r2SCAN with hybrid band edges gives amorphous Al0.9Hf0.1O1.13N0.28 on GaN (remark: a learned potential made the glass; this method missed its lab check) a valence band offset E$_{v}$(semiconductor) − E$_{v}$(insulator) of 0.67 eV.

HSE06 predicts that a film of cubic SiGe(110) on cubic ZnS(110) (remark: not checked against measurements) has a conduction band offset E$_{c}$(film) − E$_{c}$(substrate) of -0.22 eV.

r2SCAN gives Cu2Ga2TeSe3 in C2 a root-mean-square displacement of Cu along one axis at 298 K of 0.126 angstrom, a root-mean-square displacement of Ga along one axis at 298 K of 0.100 angstrom, a root-mean-square displacement of Te along one axis at 298 K of 0.095 angstrom and a root-mean-square displacement of Se along one axis at 298 K of 0.096 angstrom.

r2SCAN with HSE06 band edges predicts that a Te-on-Ba antisite defect in monoclinic BaW$_{2}$TeO$_{9}$ in P2$_{1}$ (remark: further charges may be stable) has a charge-state transition level (2+/0) referenced to the VBM of 2.92 eV and a charge-state transition level (2+/0) under the CBM of 1.69 eV.

r2SCAN+rVV10 predicts that orthorhombic RbAuTe in Pmma has a size of the Au NMR quadrupolar coupling C$_{Q}$ of 553 MHz and a highest pure quadrupole resonance frequency of gold of 287 MHz.

r2SCAN gives tetragonal germanium dioxide in I$\bar{4}$m2 (for T = 300 K) a median group velocity v$_{g}$ of the heat carriers of 2.6 km/s.

r2SCAN+SOC gives cubic MnRhPtCu in F$\bar{4}$3m an orbital magnetic moment of platinum with spins along [110] of 0.013 Bohr magnetons.

r2SCAN predicts that Ti2ZnIn2 in Cmmm (remark: With all its spins parallel, the crystal lies 7.0 meV per spin above this order in r2SCAN, which is far more than in the model. So its spins don't follow the model, and none of these values can be relied on) has a Curie-Weiss temperature θ$_{CW}$ of 260 K.

r2SCAN+SOC gives tetragonal ScNi$_{2}$Si$_{3}$ in I4/mmm a magnetic anisotropy constant K of 0.039 MJ/m³ and an anisotropy energy E$_{ani}$ of 0.021 meV per magnetic atom.

r2SCAN+SOC gives holes in WSeS in P-3m1 (remark: The undoped crystal's own electrons and holes change the coefficient by 10 μV/K or more up to 10¹⁸ per cm³ at 600 K and up to 10¹⁹ at 900 K, and the second set's often at heavier doping and lower temperature too. Those values hang on the gap, and on giving electrons and holes the same relaxation time. r2SCAN usually makes a gap too narrow. HSE06 gives these bands a gap of 0.96 eV) a peak τ-scaled power factor σS²/τ at 300 K of 5.3 ×10¹⁰ W/(m K² s), a peak τ-scaled power factor σS²/τ at 600 K of 13 ×10¹⁰ W/(m K² s) and a peak τ-scaled power factor σS²/τ at 900 K of 21 ×10¹⁰ W/(m K² s).

r2SCAN+SOC gives ScInVCl6 in P-31c a magnetic anisotropy constant K of -0.0087 MJ/m³.

HSE06+SOC gives monoclinic CsAg$_{3}$S$_{2}$ in C2/m an intrinsic Seebeck coefficient along the direction of highest electrical conductivity at 900 K of -14 μV K⁻¹.

r2SCAN predicts that SrIrSi2 in Cmcm has a size of the Ir NMR quadrupolar coupling C$_{Q}$ of 250 MHz and a highest pure quadrupole resonance frequency of iridium of 138 MHz.

r2SCAN predicts that cubic CuMg$_{3}$O$_{4}$ in Pm$\bar{3}$m has a Curie-Weiss temperature θ$_{CW}$ of -20 K.

r2SCAN+SOC predicts that orthorhombic Fe$_{3}$NiIr$_{2}$ in Cmmm has a magnetic anisotropy constant K of 0.14 MJ/m³ and an anisotropy energy E$_{ani}$ of 0.023 meV per magnetic atom.

r2SCAN with HSE06 band edges predicts that Si replacing vanadium in triclinic BaV$_{8}$O$_{21}$ in P$\bar{1}$ (atomic position 2i: 0.46, 0.18, 0.08) (remark: further charges may be stable) has a ZPL (h⁺ capture at q = -1) of 1.55 eV.

r2SCAN predicts that chalcopyrite zinc silicon nitride (remark: signs depend on the cell's orientation) has a Pockels coefficient r$_{41}$ of -0.34 pm/V and a Pockels coefficient r$_{63}$ of -0.25 pm/V.

DD-RSH-CAM gives a vanadium-on-La antisite defect in orthorhombic LaV$_{2}$O$_{6}$(IO$_{3}$) in Pbcm a charge-state transition level (+/0) referenced to the VBM of 2.12 eV.

r2SCAN+rVV10 gives monoclinic Cu$_{2}$HgGeTe$_{2}$Se$_{2}$ in C2 an rms displacement u$_{rms}$ of Se along [100] at T = 298 K of 0.105 angstrom, an rms displacement of Se along the b axis at 298 K of 0.110 angstrom and a root-mean-square displacement of selenium along the c axis at 298 K of 0.109 angstrom.

r2SCAN gives 193Ir Mössbauer spectroscopy of monoclinic Ti$_{6}$IrGa$_{3}$ in P2$_{1}$/m a QS(Ir) of 1.21 mm/s, a V$_{zz}$(Ir) of 7.37 ×10²¹ V/m² and an EFG asymmetry (Ir) of 0.64.

r2SCAN predicts that orthorhombic Sr$_{2}$CaPt in Pnma has a V$_{zz}$(Pt) of 9.42 ×10²¹ V/m² and an EFG asymmetry (Pt) of 0.95.

r2SCAN gives LaYCo2Si2 in P4mm (remark: With all its spins parallel, the crystal lies 1.5 meV per spin above this order in r2SCAN, which is far less than in the model. So its spins don't follow the model, and none of these values can be relied on) a Néel transition temperature of 55 K, a T$_{MFA}$ of 86 K, a Curie-Weiss temperature θ$_{CW}$ of -77 K, a spin-wave bandwidth of 392 meV, a maximum magnon velocity v$_{max}$ of 100 km/s and a slowest magnon speed of 34 km/s.

r2SCAN predicts that 197Au Mössbauer spectroscopy of tetragonal NiIrAu in P4/nmm has a QS(Au) of 0.85 mm/s, a V$_{zz}$(Au) of 7.98 ×10²¹ V/m² and an EFG asymmetry (Au) of 0.00.

HSE06 gives orthorhombic PaMnH$_{5}$ in Immm a maximum absolute site-projected moment within Pa spheres of 0.78 Bohr magnetons.

r2SCAN with HSE06 band edges predicts that La on Ba's site in Ba3Al(BO3)3 in R-3 (in the growth that favours it most) (remark: further charges may be stable) has a formation energy ΔE$_{f}$ with the Fermi level at the center of the bandgap of 0.23 eV.

r2SCAN+rVV10 predicts that orthorhombic Ba$_{5}$Ga$_{2}$N$_{4}$ in Cmce has a shortest Ga–N distance of 1.93 angstrom and a shortest Ba–N distance of 2.71 angstrom.

r2SCAN+rVV10 shifted to the HSE06 gap gives triclinic C$_{20}$H$_{18}$I$_{4}$N$_{4}$O$_{2}$ in P$\bar{1}$ a long-wavelength refractive index of 2.70 and a refractive index at 589 nm of 1.34.

r2SCAN+SOC gives hexagonal CoIr$_{3}$ in P$\bar{6}$m2 a Co orbital moment for magnetization along the c axis of 0.099 Bohr magnetons and a Co orbital moment for magnetization along the a axis of 0.072 Bohr magnetons.

r2SCAN predicts that tetragonal IrPtZn$_{2}$ in P4/mmm has a V$_{zz}$(Ir) of 4.74 ×10²¹ V/m², an EFG asymmetry (Ir) of 0.00, a size of the Ir NMR quadrupolar coupling C$_{Q}$ of 93.6 MHz, a highest pure quadrupole resonance frequency of iridium of 46.8 MHz, a V$_{zz}$(Pt) of -6.79 ×10²¹ V/m² and an EFG asymmetry (Pt) of 0.00.

r2SCAN with HSE06 band edges gives a Si-on-Ge antisite defect in monoclinic CaGeSiO$_{5}$ in C2/c (under the most favorable growth conditions for the defect) an energy of formation for net charge +1 with the electron chemical potential at the VBM of -0.65 eV and an energy of formation for net charge 0 with the electron chemical potential at the VBM of 0.59 eV.

r2SCAN predicts that tetragonal Th$_{2}$RuIr$_{3}$Si$_{4}$ in P$\bar{4}$m2 has a size of the Ru NMR quadrupolar coupling C$_{Q}$ of 48.6 MHz and a highest pure quadrupole resonance frequency of ruthenium of 14.6 MHz.

r2SCAN+SOC gives Sc2MnCo2 in Immm a Mn orbital moment for magnetization along the c axis of 0.019 Bohr magnetons, a Sc orbital moment for magnetization along the a axis of -0.007 Bohr magnetons and a Mn orbital moment for magnetization along the a axis of 0.005 Bohr magnetons.